With r2SCAN on HSE06 geometries, we obtain for the (Y_Ge–H_i) defect complex in α-quartz GeO2 [P3121] (charge +1, spin 1/2, about C1 symmetry, nucleus: Ge with 4 O at 1.72 to 1.79 Å, 1.79 Å from the atom with the most spin) (remark: a lower, rearranged state exists) a ⁷³Ge quadrupolar coupling constant of 16.4 MHz and an integrated spin magnetization in the atom's Voronoi volume of -0.010 electrons.

Calculations on the (B_Si–Ge_Si) defect complex in β-Si3N4 [P63/m] (charge 0, spin 1/2, about Cs symmetry, nucleus: Ge with 4 N at 1.81 to 1.89 Å, part of the defect, 1.89 Å from the atom with the most spin) with r2SCAN on HSE06 geometries yield a ⁷³Ge quadrupolar coupling constant of 14.7 MHz and an integrated spin magnetization in the atom's Voronoi volume of -0.006 electrons.